## bare Rh(111) slab, surface Rh atom (bonded to 9 Rh, and to O of the adsorbate; 0.1 Å above the adsorbate-free surface's top heavy atom; one of 6 alike) beside the adsorbed product of the step O2 → O* + O* (O2 dissociates at its O-O bond), coverage 1.01 per nm²
RPBE ΔSCF on r2SCAN+rVV10 geometries results
remark: the product may have lower forms
binding energy of the Rh 3d5/2 photoemission line (zero at the Fermi level, calibrated using one measured line): 307.13 eV
Rh 3d5/2 BE shift from the substrate signal: -0.09 eV